DFT results

Si hopping along Si³⁺-O-Si⁴⁺ at a Si(111)/SiO2 interface, model A (across 2: Si-O-Si 122°) at -5.0% strain was studied in PET-MAD (a learned potential), where its formation energy with respect to the atom in crystalline silicon equals 1.97 eV and its reaction energy of the hop equals 0.0249 eV.